First-principles data

Calculations on O vacancy in Ag2W2O7 (P-1) (site 2i at 0.17 0.51 0.7) with r²SCAN with HSE06 band edges (remark: further charges may be stable) yield a trap level Et − Ev (2+/0) of 1.91 eV and a trap depth Ec − Et (2+/0) of 0.94 eV.

With DD-RSH-CAM, we obtain for Cd vacancy in CdIn2GeAs4 (I-42m) (remark: further charges may be stable) a trap level Et − Ev (2+/2-) of 0.16 eV and a trap depth Ec − Et (2+/2-) of 0.38 eV.

With r²SCAN with HSE06 band edges, we obtain for a Mo substitutional on Y in Y3Al5O12 garnet a trap level Et − Ev (0/-) of 5.44 eV and a trap depth Ec − Et (0/-) of 0.82 eV.

With r2SCAN, we obtain for La on Zr's site next to a vacancy of O in HfZrO4 (Pc) (an ordered alloy) a trap level Et − Ev (2+/+) of -0.20 eV, a trap level Et − Ev (+/0) of 3.15 eV, a trap level Et − Ev (0/-) of 3.80 eV and a trap level Et − Ev (-/3-) of 4.39 eV.

With HSE06, we obtain for a missing F atom in burpalite (Na2CaZrSi2O7F2) (site 4e at 0.13 0.61 0.52) a trap level Et − Ev (+/0) of 5.42 eV, a trap depth Ec − Et (+/0) of 1.31 eV, a trap level Et − Ev (0/-) of 6.71 eV and a trap depth Ec − Et (0/-) of 0.03 eV.

Calculations on a Ba-on-Zr antisite defect in rhombohedral Ba2Zr7O16 (R-3, #148) (site 18f at 0.0 0.37 0.88) with r²SCAN with HSE06 band edges (remark: further charges may be stable) yield a trap level Et − Ev (0/-) of 1.46 eV, a trap depth Ec − Et (0/-) of 3.97 eV, a trap level Et − Ev (-/2-) of 1.58 eV and a trap depth Ec − Et (-/2-) of 3.85 eV.

Calculations on C on Ga's site next to P on N's site in wurtzite GaN (P63mc) with HSE06 (remark: C_Ga–P_N(+5) may not be converged; C_Ga–P_N(+1) can rearrange into a lower defect; C_Ga–P_N can rearrange into a lower defect) yield a trap level Et − Ev (5+/+) of 0.38 eV and a trap depth Ec − Et (5+/+) of 2.82 eV.

With r²SCAN with HSE06 band edges, we obtain for a Sb substitutional on Dy in cubic dysprosium(III) oxide (Dy2O3) (Ia-3, #206) (site 8a at 0 0 0) (remark: 4f levels left out) a trap level Et − Ev (2+/0) of 3.12 eV, a trap depth Ec − Et (2+/0) of 2.36 eV, a trap level Et − Ev (0/2-) of 4.54 eV and a trap depth Ec − Et (0/2-) of 0.94 eV.

With r2SCAN, we obtain for a C substitutional on Al in sapphire (aluminium oxide) (remark: the host may rearrange around C_Al(-3)) a trap level Et − Ev (-/3-) of 5.21 eV.

With HSE06, we obtain for a N substitutional on Te in monoclinic Ba2GeTe2Se2 (P2_1/m, #11) (site 2e at 0.61 0.25 0.91) a trap level Et − Ev (+/-) of 0.91 eV and a trap depth Ec − Et (+/-) of 0.64 eV.

With r²SCAN with HSE06 band edges, we obtain for Ho on Li's site in Li2(OH)I (Pnma) (remark: 4f levels left out) a trap level Et − Ev (2+/+) of 3.44 eV, a trap depth Ec − Et (2+/+) of 2.01 eV, a trap level Et − Ev (+/0) of 4.64 eV, a trap depth Ec − Et (+/0) of 0.81 eV, a trap level Et − Ev (0/-) of 5.12 eV and a trap depth Ec − Et (0/-) of 0.33 eV.

Calculations on a Se-on-P antisite defect in rhombohedral HgGa4P4Se (R3m, #160) (site 3a at 0 0 0.05) with HSE06 yield a trap level Et − Ev (+/0) of 1.63 eV and a trap depth Ec − Et (+/0) of 0.00 eV.